Simulation summary

| crystal | case | method | remark | result |
|---|---|---|---|---|
| isolated neutral Al–Se atom pair | collision treated classically, repulsive wall only, lowest state found, as a function of relative translational energy | scalar-relativistic r2SCAN | not checked against measurements | momentum-transfer cross section (at 100 eV) 3.31 Å²; momentum-transfer cross section (at 300 eV) 1.89 Å² |
| an isolated pair of neutral Rh and Os atoms | lowest electronic state found, classical scattering by the repulsive part of the potential, by centre-of-mass energy | scalar-relativistic r2SCAN | not checked against measurements | momentum-transfer cross section (at 100 eV) 4.81 Å²; momentum-transfer cross section (at 300 eV) 3.31 Å²; momentum-transfer cross section (at 1000 eV) 1.99 Å²; momentum-transfer cross section (at 3000 eV) 1.13 Å² |
| isolated neutral Cd–In atom pair | collision treated classically, repulsive wall only, lowest state found, as a function of relative translational energy | scalar-relativistic CCSD(T) | not checked against measurements | momentum-transfer cross section (at 100 eV) 5.45 Å² |
| an isolated pair of neutral Sr and Xe atoms | lowest electronic state found, classical scattering by the repulsive part of the potential, by centre-of-mass energy | scalar-relativistic Hartree-Fock | not checked against measurements | momentum-transfer cross section (at 100 eV) 6.40 Å²; momentum-transfer cross section (at 300 eV) 3.70 Å²; momentum-transfer cross section (at 1000 eV) 1.92 Å²; momentum-transfer cross section (at 3000 eV) 1.01 Å² |
| isolated neutral As–Sb atom pair | collision treated classically, repulsive wall only, lowest state found, as a function of relative translational energy | scalar-relativistic CCSD(T) | not checked against measurements | momentum-transfer cross section (at 100 eV) 4.75 Å²; momentum-transfer cross section (at 300 eV) 3.02 Å² |
| isolated neutral Cl–Sb atom pair | collision treated classically, repulsive wall only, lowest state found, as a function of relative translational energy | scalar-relativistic CCSD(T) | not checked against measurements | momentum-transfer cross section (at 100 eV) 4.50 Å²; momentum-transfer cross section (at 300 eV) 2.65 Å²; momentum-transfer cross section (at 1000 eV) 1.37 Å² |
| isolated neutral Ne–Ta atom pair | collision treated classically, repulsive wall only, lowest state found, as a function of relative translational energy | scalar-relativistic r2SCAN | not checked against measurements | momentum-transfer cross section (at 100 eV) 3.27 Å²; momentum-transfer cross section (at 300 eV) 1.94 Å²; momentum-transfer cross section (at 1000 eV) 1.02 Å²; momentum-transfer cross section (at 3000 eV) 0.509 Å² |
| isolated neutral Si–Co atom pair | collision treated classically, repulsive wall only, lowest state found, as a function of relative translational energy | scalar-relativistic PBE0 | not checked against measurements | momentum-transfer cross section (at 100 eV) 2.82 Å²; momentum-transfer cross section (at 300 eV) 1.72 Å²; momentum-transfer cross section (at 1000 eV) 0.849 Å²; momentum-transfer cross section (at 3000 eV) 0.391 Å² |
| isolated neutral Mg–Cd atom pair | collision treated classically, repulsive wall only, lowest state found, as a function of relative translational energy | scalar-relativistic CCSD(T) | not checked against measurements | momentum-transfer cross section (at 100 eV) 3.71 Å²; momentum-transfer cross section (at 300 eV) 2.22 Å²; momentum-transfer cross section (at 1000 eV) 1.09 Å²; momentum-transfer cross section (at 3000 eV) 0.518 Å² |
| isolated neutral Tc–Cs atom pair | collision treated classically, repulsive wall only, lowest state found, as a function of relative translational energy | scalar-relativistic PBE0 | not checked against measurements | momentum-transfer cross section (at 100 eV) 5.52 Å²; momentum-transfer cross section (at 300 eV) 3.55 Å²; momentum-transfer cross section (at 1000 eV) 1.97 Å²; momentum-transfer cross section (at 3000 eV) 1.07 Å² |
| isolated neutral Te–Ba atom pair | collision treated classically, repulsive wall only, lowest state found, as a function of relative translational energy | scalar-relativistic Hartree-Fock | not checked against measurements | momentum-transfer cross section (at 100 eV) 6.69 Å²; momentum-transfer cross section (at 300 eV) 4.06 Å²; momentum-transfer cross section (at 1000 eV) 2.20 Å²; momentum-transfer cross section (at 3000 eV) 1.16 Å² |
| an isolated pair of neutral Ni and Tc atoms | lowest electronic state found, classical scattering by the repulsive part of the potential, by centre-of-mass energy | scalar-relativistic CCSD(T) | not checked against measurements; less sure, as one determinant describes the pair poorly | momentum-transfer cross section (at 100 eV) 3.72 Å²; momentum-transfer cross section (at 300 eV) 2.40 Å²; momentum-transfer cross section (at 1000 eV) 1.37 Å²; momentum-transfer cross section (at 3000 eV) 0.745 Å² |
| an isolated pair of neutral C and Ne atoms | lowest electronic state found, classical scattering by the repulsive part of the potential, by centre-of-mass energy | scalar-relativistic CCSD(T) | not checked against measurements | momentum-transfer cross section (at 100 eV) 1.35 Å²; momentum-transfer cross section (at 300 eV) 0.720 Å²; momentum-transfer cross section (at 1000 eV) 0.288 Å²; momentum-transfer cross section (at 3000 eV) 0.0954 Å² |
| an isolated pair of neutral Y and Pb atoms | lowest electronic state found, classical scattering by the repulsive part of the potential, by centre-of-mass energy | scalar-relativistic ωB97M-V | not checked against measurements | momentum-transfer cross section (at 100 eV) 5.80 Å²; momentum-transfer cross section (at 300 eV) 3.64 Å²; momentum-transfer cross section (at 1000 eV) 2.06 Å²; momentum-transfer cross section (at 3000 eV) 1.13 Å² |
| isolated neutral Ar–In atom pair | collision treated classically, repulsive wall only, lowest state found, as a function of relative translational energy | scalar-relativistic CCSD(T) | not checked against measurements | momentum-transfer cross section (at 100 eV) 4.45 Å²; momentum-transfer cross section (at 300 eV) 2.59 Å²; momentum-transfer cross section (at 1000 eV) 1.36 Å²; momentum-transfer cross section (at 3000 eV) 0.667 Å² |
| isolated neutral Nb–Sn atom pair | collision treated classically, repulsive wall only, lowest state found, as a function of relative translational energy | scalar-relativistic Hartree-Fock | not checked against measurements | momentum-transfer cross section (at 100 eV) 5.48 Å²; momentum-transfer cross section (at 300 eV) 3.38 Å²; momentum-transfer cross section (at 1000 eV) 1.87 Å²; momentum-transfer cross section (at 3000 eV) 1.01 Å² |
| an isolated pair of neutral Ge and Rb atoms | lowest electronic state found, classical scattering by the repulsive part of the potential, by centre-of-mass energy | scalar-relativistic MP2 | not checked against measurements | momentum-transfer cross section (at 100 eV) 4.42 Å²; momentum-transfer cross section (at 300 eV) 2.63 Å²; momentum-transfer cross section (at 1000 eV) 1.42 Å²; momentum-transfer cross section (at 3000 eV) 0.748 Å² |
| isolated neutral Rh–Ta atom pair | collision treated classically, repulsive wall only, lowest state found, as a function of relative translational energy | scalar-relativistic MP2 | not checked against measurements; less sure, as one determinant describes the pair poorly; far from CCSD(T), as second order isn't enough | momentum-transfer cross section (at 100 eV) 4.64 Å²; momentum-transfer cross section (at 300 eV) 3.19 Å²; momentum-transfer cross section (at 1000 eV) 1.92 Å²; momentum-transfer cross section (at 3000 eV) 1.09 Å² |
| isolated neutral Mn–Tl atom pair | collision treated classically, repulsive wall only, lowest state found, as a function of relative translational energy | scalar-relativistic ωB97M-V | not checked against measurements | momentum-transfer cross section (at 100 eV) 4.84 Å²; momentum-transfer cross section (at 300 eV) 2.96 Å²; momentum-transfer cross section (at 1000 eV) 1.63 Å²; momentum-transfer cross section (at 3000 eV) 0.898 Å² |
| isolated neutral Y–La atom pair | collision treated classically, repulsive wall only, lowest state found, as a function of relative translational energy | scalar-relativistic CCSD(T) | not checked against measurements; a point of its curve is missing | momentum-transfer cross section (at 3000 eV) 1.02 Å² |
| isolated neutral Cd–Hg atom pair | collision treated classically, repulsive wall only, lowest state found, as a function of relative translational energy | scalar-relativistic CCSD(T) | not checked against measurements | momentum-transfer cross section (at 100 eV) 5.89 Å²; momentum-transfer cross section (at 300 eV) 3.83 Å² |
| isolated neutral Li–Os atom pair | collision treated classically, repulsive wall only, lowest state found, as a function of relative translational energy | scalar-relativistic ωB97M-V | not checked against measurements | momentum-transfer cross section (at 100 eV) 2.07 Å²; momentum-transfer cross section (at 300 eV) 1.14 Å²; momentum-transfer cross section (at 1000 eV) 0.524 Å²; momentum-transfer cross section (at 3000 eV) 0.222 Å² |
| an isolated pair of neutral Cl and Ni atoms | lowest electronic state found, classical scattering by the repulsive part of the potential, by centre-of-mass energy | scalar-relativistic PBE0 | not checked against measurements | momentum-transfer cross section (at 100 eV) 2.91 Å²; momentum-transfer cross section (at 300 eV) 1.77 Å²; momentum-transfer cross section (at 1000 eV) 0.946 Å²; momentum-transfer cross section (at 3000 eV) 0.449 Å² |
| an isolated pair of neutral Mg and Te atoms | lowest electronic state found, classical scattering by the repulsive part of the potential, by centre-of-mass energy | scalar-relativistic LDA | not checked against measurements; the basis may hold a barely bound electron too tightly | momentum-transfer cross section (at 3000 eV) 0.542 Å² |
| isolated neutral Ni–Pd atom pair | collision treated classically, repulsive wall only, lowest state found, as a function of relative translational energy | scalar-relativistic PBE0 | not checked against measurements | momentum-transfer cross section (at 100 eV) 3.98 Å²; momentum-transfer cross section (at 300 eV) 2.52 Å²; momentum-transfer cross section (at 1000 eV) 1.40 Å²; momentum-transfer cross section (at 3000 eV) 0.768 Å² |
| isolated neutral Na–Zr atom pair | collision treated classically, repulsive wall only, lowest state found, as a function of relative translational energy | scalar-relativistic MP2 | not checked against measurements; less sure, as one determinant describes the pair poorly | momentum-transfer cross section (at 100 eV) 3.46 Å²; momentum-transfer cross section (at 300 eV) 1.90 Å²; momentum-transfer cross section (at 1000 eV) 0.945 Å²; momentum-transfer cross section (at 3000 eV) 0.435 Å² |
| isolated neutral Y–Au atom pair | collision treated classically, repulsive wall only, lowest state found, as a function of relative translational energy | scalar-relativistic ωB97M-V | not checked against measurements | momentum-transfer cross section (at 100 eV) 5.16 Å²; momentum-transfer cross section (at 300 eV) 3.39 Å²; momentum-transfer cross section (at 1000 eV) 1.98 Å²; momentum-transfer cross section (at 3000 eV) 1.09 Å² |
| free pair of neutral tantalum atoms | collision treated classically, repulsive wall only, lowest state found, as a function of relative translational energy | scalar-relativistic PBE0 | not checked against measurements | momentum-transfer cross section (at 100 eV) 4.92 Å²; momentum-transfer cross section (at 300 eV) 3.39 Å²; momentum-transfer cross section (at 1000 eV) 2.08 Å²; momentum-transfer cross section (at 3000 eV) 1.24 Å² |
| isolated neutral Se–Re atom pair | collision treated classically, repulsive wall only, lowest state found, as a function of relative translational energy | scalar-relativistic MP2 | not checked against measurements | momentum-transfer cross section (at 100 eV) 4.79 Å²; momentum-transfer cross section (at 300 eV) 3.10 Å²; momentum-transfer cross section (at 1000 eV) 1.74 Å² |
| an isolated pair of neutral Al and Ba atoms | lowest electronic state found, classical scattering by the repulsive part of the potential, by centre-of-mass energy | scalar-relativistic Hartree-Fock | not checked against measurements | momentum-transfer cross section (at 100 eV) 4.71 Å²; momentum-transfer cross section (at 300 eV) 2.56 Å²; momentum-transfer cross section (at 1000 eV) 1.25 Å²; momentum-transfer cross section (at 3000 eV) 0.588 Å² |
| isolated neutral Cl–Nb atom pair | collision treated classically, repulsive wall only, lowest state found, as a function of relative translational energy | scalar-relativistic ωB97M-V | not checked against measurements | momentum-transfer cross section (at 100 eV) 3.99 Å²; momentum-transfer cross section (at 300 eV) 2.43 Å²; momentum-transfer cross section (at 1000 eV) 1.21 Å²; momentum-transfer cross section (at 3000 eV) 0.580 Å² |
| isolated neutral F–I atom pair | collision treated classically, repulsive wall only, lowest state found, as a function of relative translational energy | scalar-relativistic CCSD(T) | not checked against measurements | momentum-transfer cross section (at 100 eV) 3.25 Å²; momentum-transfer cross section (at 300 eV) 2.01 Å²; momentum-transfer cross section (at 1000 eV) 0.981 Å²; momentum-transfer cross section (at 3000 eV) 0.455 Å² |